DFT results

Q: What does LAK give for silicon-site cadmium (CdSi) in Hf<sub>2</sub>Si in No. 140 (12.5% Cd)?
A: The density of states within about 0.4 eV of the Fermi energy is 0.485 states/eV per atom.

Task: estimate the PET-OMAD-S (machine-learned potential) result for Sc<sub>3</sub>Zn<sub>4</sub>Al<sub>2</sub> in No. 12.
Answer: lowest zone-centre optic mode frequency (negative when imaginary) 64.39 cm-1

Task: estimate the r²SCAN result for Ag2SnSe3 in Imm2.
Answer: lattice constant a 4.249 Å, b lattice parameter 12.72 Å, lattice parameter c 6.177 Å, mass density 5.681 g/cm³, ⟨d<sub>NN</sub>⟩ 2.577 Å and shortest interatomic distance d<sub>min</sub> 2.516 Å
Experiment gives Ag2SnSe3 (cubic) a density of 7.05 g/cm³ (synthesized at 6.5 GPa and 1000 C, X-ray density).

Q: What does mBJ give for BaPdO3 in C2/m (remark: doubtful)?
A: The average electron effective mass is 1.44 m_0.